Calculated properties

formula & system & method & E$_{surf}$ [J m-2] \\
\hline
L12 CoPt$_3$ & (111) slab, 6.6 Å film & DFT-PBEsol & 1.97 \\